Calculated properties

- amorphous SiO2 with a surface OH density of 4.1 nm⁻², band of the rock of CH3 bonded to C (mixed with the N-C stretch of CH2 bonded to C and N; C-C stretch of CH3 bonded to C; the lower in wavenumber of 2 such; one mode per cell) at the reacting site before the step O-H* + (O)2Hf(NEtMe)2* → (O)3Hf(NEtMe)* + HNEtMe (earlier: Hf(NEtMe)4 binds at O-H and loses NEtMe as HNEtMe, then the grafted group loses NEtMe as HNEtMe to another O-H), 1.5 nm² supercell: r²SCAN+rVV10 (remark: one small patch, and a learned potential made the glass) relative contribution of the named vibration to the band 27 %
- β-Si3N4(0001) with 6.0 NH2 and 6.0 NH per nm², band of the Si-N stretch of NH2 bonded to Hf and Si (4 modes per cell) at the reacting site before the step N-HfCl(NH2)2* + NH3 → N-Hf(NH2)3* + HCl (earlier: HfCl4 binds at N-H and loses Cl as HCl, then NH3 replaces the grafted group's Cl with NH2, releasing HCl (twice)), 1.5 nm² cell: r²SCAN+rVV10 (remark: less sure, as it couples to atoms that were held) relative contribution of the named vibration to the band 46 %
- hydroxylated (-111)-oriented monoclinic HfO2 surface with 2.3 × 10¹⁴ terminal and 2.3 × 10¹⁴ bridging OH per cm², band of the Hf-O stretch of O bonded to Hf and Si (mixed with the skeletal bend at Si bonded to two C, N and O; one mode per cell) at the reacting site after the step O-H* + SiMe2(NMe2)2 → O-SiMe2(NMe2)* + HNMe2, 1.3 nm² supercell: r²SCAN+rVV10 (remark: the product may have lower forms; less sure, as it couples to atoms that were held) relative contribution of the named vibration to the band 50 %